{"compound": "MgY2Te4", "space_group": "C2/m", "method": "SCAN+rVV10", "hole mass (harmonic mean over directions) [m_e]": 0.387}
{"compound": "SnCdRb2Te4", "space_group": "I-42m, #121", "method": "PBEsol", "hole mass (harmonic mean over directions) [m_e]": 0.695}
{"compound": "PbAt2", "space_group": "R-3m, #166", "system": "freestanding sheet, 1-layer", "method": "rev-vdW-DF2", "hole mass (harmonic mean over directions) [m_e]": 1.027}
{"compound": "Ge11C", "space_group": "C2, #5", "method": "r2SCAN", "hole mass (harmonic mean over directions) [m_e]": 0.412}
{"compound": "CdZnLi2Rb2Se4", "space_group": "C222, #21", "method": "vdW-DF-C09", "hole mass (harmonic mean over directions) [m_e]": 0.499, "energy of mixing from RbLiZnSe2 and RbLiCdSe2 in the I-4m2 structure [meV/atom]": -1.715}
{"compound": "ScSbTe3", "space_group": "Pnma, #62", "method": "WC", "hole mass (harmonic mean over directions) [m_e]": 0.746}
{"compound": "Tl3Rb3Cl2Br4", "space_group": "Cm, #8", "method": "r2SCAN", "remark": "doubtful", "hole mass (harmonic mean over directions) [m_e]": 1.756}
{"compound": "YLuSb2O8", "space_group": "C2", "method": "PBEsol", "hole mass (harmonic mean over directions) [m_e]": 3.234, "shear modulus (Hill average) [GPa]": 79.59, "Young's modulus (Hill average) [GPa]": 204.2, "highest zone-centre vibration of the computed cell [cm⁻¹]": 717.8, "Poisson's ratio (Hill average)": 0.282, "longitudinal speed of sound in a polycrystal [km/s]": 6.013}